DFT results

Crystal & Symmetry & Method & Result \\
\hline
LaRuAl$_{11}$ & C2/m, No. 12 & r²SCAN & nearest neighbours (Al–Al) 2.60 Å; nearest neighbours (Ru–Al) 2.60 Å; nearest neighbours (La–Al) 3.28 Å \\
BaNi$_3$P$_3$ & Pm$\bar{3}$n, No. 223 & r²SCAN & plasma frequency 3.92 eV; rms Fermi velocity 3.92 ×10⁵ m/s; resistivity times mean free path 14.1 ×10⁻¹⁶ Ω m² \\